DFT results

HSE06 gives TaTiNb4Si4 (P4/m) (+0.5% biaxial strain in the (001) plane) a lowest optical phonon at the zone centre (negative if imaginary) of 97.28 cm⁻¹.
r2SCAN+D3(BJ) gives InGaSTe (P-3m1) (-1.5% biaxial strain in the (0001) plane) a lowest optical phonon at the zone centre (negative if imaginary) of 19.04 cm⁻¹.
PET-MAD-S 1.6 (machine-learned potential) predicts that trigonal MgRu2ZnGa2 (P-3m1) has a lowest optical phonon at the zone centre (negative if imaginary) of 110.3 cm⁻¹.
r2SCAN gives trigonal Li2TiF6 (P-31m) (applied [0001]–[1-100] shear of +3.38%) a lowest optical phonon at the zone centre (negative if imaginary) of 178.7 cm⁻¹, a mean electronic relative permittivity of 2.461 and a long-wavelength refractive index (mean over directions) of 1.569.
r2SCAN predicts that trigonal Ti3NbAl2 (P-3m1) has a lowest optical phonon at the zone centre (negative if imaginary) of 98.94 cm⁻¹.
rVV10 predicts that trigonal SbS (P-3m1) (applied [11-20]–[0001] shear of +2.25%) has a lowest optical phonon at the zone centre (negative if imaginary) of 14.83 cm⁻¹.
r2SCAN gives rhombohedral V4Mo (R-3m) (P = 8 GPa) a lowest optical phonon at the zone centre (negative if imaginary) of 218.8 cm⁻¹.
r2SCAN gives tetragonal K3VO4 (I-42m) (-1% equibiaxial strain in (001)) a lowest optical phonon at the zone centre (negative if imaginary) of 55.31 cm⁻¹, a mean electronic relative permittivity of 2.485, a long-wavelength refractive index (mean over directions) of 1.577 and a birefringence (extraordinary less ordinary index) of 0.004.
LDA predicts that epsilon-MoO3 has a lowest optical phonon at the zone centre (negative if imaginary) of 101.1 cm⁻¹.
r2SCAN+rVV10 gives ReNCl4 (I4) a lowest optical phonon at the zone centre (negative if imaginary) of 96.69 cm⁻¹.
PBEsol predicts that monoclinic SrLi2GeS2Se2 (C2) has a lowest optical phonon at the zone centre (negative if imaginary) of 81.16 cm⁻¹, a mean electronic relative permittivity of 5.689 and a long-wavelength refractive index (mean over directions) of 2.385.
MACE-MPA-0 (machine-learned potential) gives monoclinic AlInGa2Sb3As (Cm) a lowest optical phonon at the zone centre (negative if imaginary) of 55.25 cm⁻¹.